Computed values

MACE-MPA-0 (machine-learned potential) gives orthorhombic Ga₃BP₄ (Amm2, #38) (remark: without LO-TO splitting) a highest phonon wavenumber at q = 0 (without LO–TO splitting) of 493 cm-1.
PET-OMat-S (machine-learned potential) predicts that monoclinic AlNi₂Cu₅ (C2/m, #12) has an average volume per atom of 11.7 Å³ per atom.
PET-MAD-S 1.6 (machine-learned potential) gives orthorhombic MgZnSe₂ (Pmn2₁, #31) a ΔE relative to the I-42d configuration of -0.411 meV per atom.
r2SCAN meta-GGA gives orthorhombic MgCd₂Hg₂Se₅ (C222₁, #20) an E_f of -0.68 eV/atom.
r²SCAN-L gives HfCoNiSi3 (R3m) (+1% biaxial strain in the (0001) plane) an electronic DOS in a window of about ±0.2 eV centered on the Fermi energy of 0.341 states/eV per atom.
HSE06 hybrid DFT gives orthorhombic LaZn₄Ga₂ (Cmmm, #65) (at 5 GPa) an elastic-constant Debye temperature TD of 340.8 K.
r2SCAN meta-GGA gives rhombohedral MgPb₃SnTe₅ (R3m, #160) (R3m order with 21% unlike pairs) an energy relative to the R3m ordering with 29% unlike pairs of 2.526 meV per atom.
r²SCAN+D3(BJ) gives monoclinic InAlTeS₂ (Cm, #8) an E_f of -0.82 eV/atom.
DFT-LDA predicts that orthorhombic Ag₇Ga (Pmmm, #47) has an electronic DOS in a window of about ±0.2 eV centered on the Fermi energy of 0.291 states/eV per atom.
WC gives zinc-blende TiC (F-43m) a calculated lowest direct band-gap energy E_dir of 0.358 eV.
RPA@r²SCAN gives NaGeP (R3m) an E_f of -0.37 eV/atom.
GGA-PBEsol predicts that trigonal Cu₂GaAlO₄ (P-3m1, #164) has a modulus of rigidity (Hill average) of 70.71 GPa, a modulus of elasticity (Hill average) of 186.8 GPa, an elastic constant C11 of 267.8 GPa, an elastic constant C12 of 82.45 GPa and an elastic constant C13 of 102.6 GPa.